Calculated properties

| compound | symmetry | case | method | remark | result | measured |
|---|---|---|---|---|---|---|
| tetragonal NbAlC | P4/nmm | (110) slab, slab thickness = 4.4 Å | HLE17 | - | work function φ 4.32 eV | - |
| cubic BaCa$_3$O$_4$ | Pm$\bar{3}$m | - | PBEsol | doubtful: the cell and its end members may not have kept one structure | mixing enthalpy with respect to Fm$\bar{3}$m BaO and Fm$\bar{3}$m CaO 170.7 meV atom⁻¹ | - |
| orthorhombic MgLu$_3$Rh$_3$Zn$_2$ | Amm2 | - | PET-OMAD-S (machine-learned potential) | - | volume per atom 18.0 Å^3/atom | - |
| TiCoPtGa | I-4m2 | (100) surface, 9.6 Å film | HSE06 | - | work function φ 4.27 eV | - |
| tetragonal Mg$_2$TaPt$_3$ | P4/mmm | - | r2SCAN | - | volume per atom 15.7 Å^3/atom | - |
| tetragonal ZrTiSn | P4/nmm | (001) slab, slab thickness = 7.7 Å | HSE12 | - | work function φ 3.60 eV | - |
| SrCaZn2Sn2 | P3m1 | - | PBEsol | - | ΔE$_f$ -0.54 eV/atom | - |
| rhombohedral Zr$_4$InTe$_8$ | R$\bar{3}$m | C$_\text{i}^{0}$, 26-atom supercell | r2SCAN | - | displacement d$_{max}$ of the most displaced host atom 0.980 Å | - |
| IrRh | R-3m | neutral Ir vacancy, 32-atom cell | r2SCAN | - | avg. 1NN radial relaxation around the defect (+ outward, − inward) -0.011 Å; displacement d$_{max}$ of the most displaced host atom 0.021 Å | - |
| In2GaSb3 | C2/m | - | r2SCAN | - | average DOS within approximately ±0.4 eV of the Fermi level 0.575 states/eV per atom | - |
| rhombohedral Mg$_4$Pt$_2$PdAg | R$\bar{3}$m | - | r2SCAN+SOC | - | average DOS within approximately ±0.4 eV of the Fermi level 0.321 states/eV per atom | - |
| tetragonal Mg$_2$YSnN | P4/mmm | C$_\text{i}^{0}$, pure-element reservoirs, 30-atom supercell | r2SCAN | - | E$_f$ 2.45 eV | - |
| fcc Rh | - | - | r2SCAN | - | average DOS within approximately ±0.4 eV of the Fermi level 1.363 states/eV per atom | - |
| rhombohedral MgCr$_4$S$_8$ | R$\bar{3}$m | Fe$_\text{Cr}$ (site 2 of 2), 1-in-8 replacement | WC | doubtful: it includes the strain energy of another functional's geometry | ΔE$_{sub}$ 1.03 eV | - |
| ScRhGa5 | P4/mmm | neutral Ga vacancy (12-fold site), 28-atom cell | LDA | - | average DOS within approximately ±0.4 eV of the Fermi level 0.340 states/eV per atom | - |
| PdCu$_3$ | - | (100) slab, with a thickness of about 7 Å | SG4 | - | average DOS within approximately ±0.2 eV of the Fermi level 0.360 states/eV per atom | - |
| AlB2-type TiB$_2$ | - | - | MS0 | - | average DOS within approximately ±0.2 eV of the Fermi level 0.137 states/eV per atom | - |
| Ti3Mn8Ga | P3m1 | - | r2SCAN+rVV10+SOC | - | average DOS within approximately ±0.4 eV of the Fermi level 1.034 states/eV per atom | - |
| Ta3W3Mo | R3m | Re substituting for Mo, 1 in 4 | HSE06 | - | average DOS within approximately ±0.4 eV of the Fermi level 0.498 states/eV per atom | - |
| RhCoCu2Al6 | P3m1 | neutral Co on the Al site (next to 6 Al, 4 Cu and 1 Rh), 30 atoms/cell | r2SCAN | - | average DOS within approximately ±0.4 eV of the Fermi level 0.390 states/eV per atom; DOS spin polarization near E$_F$ -4.82 %; total spin moment m$_s$ of the cell 2.104 Bohr magnetons; largest local magnetic moment (spin contribution) 1.903 Bohr magnetons | - |
| tetragonal Ba$_2$Ag | I4/mmm | (101) slab, slab thickness = 11.7 Å | N12 | doubtful: it includes the strain energy of another functional's geometry | E$_{surf}$ 0.56 J/m2 | - |
| monoclinic AgVF$_6$ | C2/m | - | PBEsol | - | volume per atom 15.9 Å^3/atom | - |
| cubic WCrMn$_4$ | F$\bar{4}$3m | Ni$_\text{Cr}$, 1-in-4 replacement | MACE-MPA-0 (machine-learned potential) | - | ΔE$_{sub}$ 0.26 eV | - |
| orthorhombic Co$_6$HfZr$_2$Si$_6$ | Fmmm | - | r2SCAN | - | unit-cell edge length a 5.250 Å; b-axis lattice constant 9.585 Å; cell parameter along the c axis 15.75 Å; ρ 7.401 g cm⁻³; average nearest-neighbor distance ⟨d$_{NN}$⟩ 2.352 Å; average distance between Zr and its 16 nearest neighbours 2.954 Å | - |
| tetragonal Bi$_2$CuO$_4$ | I4/mmm | (100) slab, slab thickness = 3.9 Å | PBEsol | - | theoretical E$_{gap}$ 0.00 eV | Bi2CuO4 (P4/ncc): band gap = 1.8 eV (p-type) |
| tetragonal In$_2$AlAs$_2$Sb | I$\bar{4}$m2 | - | PET-OMat-S (machine-learned potential) | - | bulk modulus K 49 GPa | - |
| orthorhombic ZnGaNO | Pmc2$_1$ | (010) slab, slab thickness = 5.6 Å | HSE06 | - | average nearest-neighbor distance ⟨d$_{NN}$⟩ 1.853 Å; separation of the film's two opposite outermost atomic planes 3.671 Å; minimum atomic pair distance r$_{min}$ 1.819 Å | - |
| rhombohedral Os$_7$Ru$_2$As$_6$ | R3 | - | LDA | doubtful: it includes the strain energy of another functional's geometry | ΔE$_f$ 0.51 eV/atom | - |
| tetragonal La$_2$YNi$_2$B$_2$N$_3$ | I4/mmm | (100) slab, slab thickness = 3.6 Å | PBEsol | - | E$_{surf}$ 1.56 J/m2 | - |
| LaBiO4 | C2/c | (001) surface, 4.1 Å film | HSE12 | - | VBM depth below vacuum 7.07 eV | - |
| tetragonal La$_2$Au$_3$ZnGa$_4$ | P$\bar{4}$m2 | - | HISS | - | average DOS within approximately ±0.4 eV of the Fermi level 0.342 states/eV per atom | - |
| tetragonal CaNi$_2$Cu$_4$ | I4/mmm | (101) slab, slab thickness = 11.3 Å | HSE12 | - | theoretical E$_{gap}$ 0.00 eV | - |